Calculations on the (104) surface of LaIr2Ge2 (space group I4/mmm) with DFT (r2SCAN) yield a surface energy of 1.25 J/m².
With r2SCAN+U, we obtain for CaFeMoO24P6Sb2 (space group P1, #1) a formation energy of -2.29 eV per atom.
With DFT (r2SCAN), we obtain for As6HfMg4Ru6 (space group Im-3m, #229) a density of 7.94 g/cm³, a cohesive energy of 4.39 eV/atom and a states at Fermi level of 0.385 per eV per atom.
With r2SCAN+rVV10, we obtain for Ge23Hg4 (space group Pm-3n, #223) a bulk modulus of 68 GPa.
With DFT (r2SCAN), we obtain for a (100) slab of HgSO4 (mercuric sulfate) (space group Pmn2_1, #31) a surface energy of 0.35 J/m².
Calculations on Sc4Fe3Co5 (space group P-6m2) with DFT (r2SCAN) yield a volume of 14.2 Å³ per atom.
With r2SCAN+rVV10, we obtain for F7HgSbTe (space group P-1, #2) a theoretical band gap of 1.76 eV.
With r2SCAN+rVV10, we obtain for Li2Se2Zn (space group P-4m2, #115) a density of 4.05 g/cm³, an energy above competing phases of 38 meV/atom and a cohesive energy of 3.21 eV/atom.
Calculations on Ag7Pd (space group Fm-3m, #225) with DFT (r2SCAN) yield a density of 10.57 g/cm³, an energy above competing phases of 0 meV/atom, a cohesive energy of 3.06 eV/atom and a states at Fermi level of 0.22 per eV per atom.
Calculations on CuHf2O32Sc5Ta8 (space group C2, #5) with hybrid DFT (HSE06) yield a theoretical band gap with spin-orbit coupling of 2.76 eV, a density of 7.69 g/cm³ and an energy above competing phases of 19 meV/atom.
Calculations on GaMgO4Sc (space group P2/m, #10) with DFT (r2SCAN) yield a net magnetic moment of 0.00 μB per atom.
Calculations on O32Sb2Sn23Sr7 (space group P1, #1) (non-spin-polarized) with hybrid DFT (HSE06) yield a theoretical band gap of 1.18 eV.
With DFT (r2SCAN), we obtain for a (110) slab of Cs3Cu2LiSTe2 (space group Cmcm, #63) a surface energy of 0.18 J/m².
With DFT (r2SCAN), we obtain for CdO24Si12 (space group Pm, #6) a formation energy of -2.90 eV per atom.
With DFT-PBEsol, we obtain for ThTiO4 (space group I41/a) a net magnetic moment of 0.00 μB per atom.
Calculations on Ca7CdSb16Zn16 (space group C2/m, #12) with HSEsol yield a theoretical band gap of 0.00 eV.
Calculations on La2NaOsTh2 (space group P-3m1, #164) with DFT-PBEsol yield a volume of 33.1 Å³ per atom.
With DD-RSH-CAM with spin-orbit coupling, we obtain for calcite-type gallium borate a theoretical band gap of 7.99 eV.
Calculations on C3CaEu4P2 (space group Pnma, #62) with DFT (r2SCAN) yield a volume of 20.5 Å³ per atom.
Calculations on Bi2SbSe3 (space group P-3m1) with r2SCAN+rVV10 yield a shear modulus of 20 GPa and a Young's modulus of 51 GPa.
With hybrid DFT (HSE06), we obtain for LuO2Tl (space group R-3m, #166) a theoretical band gap of 1.95 eV.
With the study of a defect in HSE06 (with r2SCAN's lattice and size correction), we obtain for As replacing Ti in α-O5TiY2 a As's donor level below the conduction-band bottom, by HSE06 of 1.48 eV, a defect's acceptor level by HSE06, above the valence-band top of 3.75 eV and a defect's deepest level by HSE06, from the nearer band edge of 1.48 eV.
With DFT (r2SCAN), we obtain for a (001) slab of Al2B4BaW4 (space group I-42m, #121) a surface energy of 0.18 J/m².
With DFT (r2SCAN), we obtain for Ag2O3 (space group Fdd2) a density of 7.00 g/cm³, an energy above competing phases of 86 meV/atom and a cohesive energy of 2.90 eV/atom. As measured, it has a density of 7.084 g/cm³.